First-principles data

c-silicon, complex of fluorine at an interstitial site and substitutional gallium, lowest formation energy configuration for each q | DD-r2SCAN | relaxation volume in charge state 0 16.4 Å³ | (dE_f/dε_∥)_min over orientations, (001) biaxial strain, tension positive, q = 0 -133 meV/% | upper bound over defect orientations of the formation energy change per unit tensile biaxial strain in the (001) plane, defect charge 0 -125 meV/% | dE_f/dε for uniaxial stress ∥ [110] (ε > 0 in tension, q = 0, min. over orientations) -105 meV/% | rate of change of the formation energy with uniaxial-stress tensile strain along [110], q = 0, highest value over orientations -19 meV/%
4H-silicon carbide [P63mc, no. 186], platinum at an interstitial site, lowest formation energy configuration for each q | HSE (remark: not checked against measurements) | trace of the relaxation volume tensor for q = +2, E_F at the VBM 20.8 Å³ | ΔV_rel (q = +2, E_F = E_C) 21.6 Å³ | sensitivity of the defect formation energy to biaxial tensile strain in the (001) plane, charge state +2, electron chemical potential at the VBM -606 meV/% | minimum ∂E_form/∂ε over orientations, uniaxial tension along [100] with lateral relaxation, charge state +2, Fermi level at E_v -253 meV/% | max ∂E_form/∂ε for [100] uniaxial stress, tension positive, maximum taken over orientations, charge state q = +2, ε_F = VBM -233 meV/%